Calculated properties

NiSiSn<sub>2</sub>Sr (space group I4mm) was studied in DFT-r2SCAN, where its crystallographic density D<sub>x</sub> equals 6.237 g/cm³, its average nearest-neighbor distance equals 2.591 angstrom, its lattice parameter a equals 4.580 angstrom, its lattice parameter c equals 10.45 angstrom and its average first-shell bond length around the Ni site equals 2.224 angstrom.
Experiment gives Ga2Te3 (α, F-43m) a density of 5.57 g/cm³ (300 K). Within DFT-HSE06, digallium tritelluride (Ga<sub>2</sub>Te<sub>3</sub>) (space group Cc) is found to have a crystallographic density D<sub>x</sub> of 5.405 g/cm³, an average nearest-neighbor distance of 2.604 angstrom, a lattice parameter a of 7.292 angstrom, a b lattice parameter of 12.80 angstrom, a lattice parameter c of 7.258 angstrom and a lattice parameter β (conventional cell) of 108.7 degrees.
Within DFT-PBEsol, Hf3NbRh2 (space group P4/mmm) is found to have a crystallographic density D<sub>x</sub> of 13.11 g/cm³, an average nearest-neighbor distance of 2.819 angstrom, a lattice parameter a of 3.273 angstrom, a lattice parameter c of 9.866 angstrom and an average Nb-site bond length (14 nearest neighbors) of 3.076 angstrom.
AlAs<sub>2</sub>In<sub>3</sub>N<sub>2</sub> (space group C2) was studied in DFT-r2SCAN, where its crystallographic density D<sub>x</sub> equals 5.859 g/cm³, its average nearest-neighbor distance equals 2.159 angstrom, its lattice parameter a equals 11.62 angstrom, its b lattice parameter equals 5.511 angstrom, its lattice parameter c equals 5.372 angstrom and its lattice parameter β (conventional cell) equals 115.2 degrees.
Within DFT-r2SCAN, iron(III) tantalate (FeTaO<sub>4</sub>) (space group F222) is found to have a crystallographic density D<sub>x</sub> of 6.769 g/cm³, an average nearest-neighbor distance of 1.976 angstrom, a lattice parameter a of 5.453 angstrom, a b lattice parameter of 5.454 angstrom, a lattice parameter c of 9.924 angstrom and an average Ta-site bond length (6 nearest neighbors) of 1.972 angstrom.
In the lab, Be5Zr (P6/mmm) shows a density of 3.598 g/cm³ (X-ray density) and a = 4.564, c = 3.485 Å (CaCu5 type). Be<sub>5</sub>Zr (space group P6/mmm) was studied in DFT-r2SCAN, where its crystallographic density D<sub>x</sub> equals 3.627 g/cm³, its average nearest-neighbor distance equals 2.251 angstrom, its lattice parameter a equals 4.564 angstrom, its lattice parameter c equals 3.459 angstrom and its average Zr-site bond length (18 nearest neighbors) equals 2.787 angstrom.
Ru<sub>2</sub>TaTi (space group Fm-3m) was studied in DFT-r2SCAN, where its crystallographic density D<sub>x</sub> equals 11.83 g/cm³, its average nearest-neighbor distance equals 2.699 angstrom, its lattice parameter a equals 6.232 angstrom and its average Ti-site bond length (8 nearest neighbors) equals 2.699 angstrom.
As measured, Sc2S3 (orthorhombic, Fddd) has a density of 2.91 g/cm³ (298 K). Within DFT-r2SCAN, scandium sesquisulfide (Sc<sub>2</sub>S<sub>3</sub>) (space group R-3) is found to have a crystallographic density D<sub>x</sub> of 2.842 g/cm³, an average nearest-neighbor distance of 2.549 angstrom, a lattice parameter a of 6.424 angstrom, a lattice parameter c of 18.25 angstrom and an average S-site bond length (4 nearest neighbors) of 2.587 angstrom.
Cu<sub>4</sub>LiRh (space group F-43m) was studied in DFT-r2SCAN, where its crystallographic density D<sub>x</sub> equals 8.067 g/cm³, its average nearest-neighbor distance equals 2.502 angstrom, its lattice parameter a equals 6.692 angstrom and its average Li-site bond length (16 nearest neighbors) equals 2.805 angstrom.
Within DFT-r2SCAN, MgHg2ZnS4 (space group R3m) is found to have a crystallographic density D<sub>x</sub> of 5.478 g/cm³, an average nearest-neighbor distance of 2.435 angstrom, a lattice parameter a of 4.040 angstrom, a lattice parameter c of 39.82 angstrom and an average Mg-site bond length (4 nearest neighbors) of 2.450 angstrom.
MnNi<sub>10</sub>Sn (space group C2/m) was studied in DFT-r2SCAN, where its crystallographic density D<sub>x</sub> equals 9.190 g/cm³, its average nearest-neighbor distance equals 2.474 angstrom, its lattice parameter a equals 7.189 angstrom, its b lattice parameter equals 7.149 angstrom, its lattice parameter c equals 5.642 angstrom and its lattice parameter β (conventional cell) equals 108.6 degrees.
Measurements on unstrained BeSe (zincblende, F-43m) find a density of 4.32 g/cm³ (calculated density). B3 beryllium selenide ((001) plane strained biaxially by +1.5%) was studied in DFT-r2SCAN, where its crystallographic density D<sub>x</sub> equals 4.162 g/cm³, its average nearest-neighbor distance equals 2.251 angstrom, its shortest bond length from Be to its first coordination sphere equals 2.251 angstrom, its distance from Be to its farthest first-shell neighbor equals 2.251 angstrom and its relative change in the (001) interplanar spacing equals -1.203 %.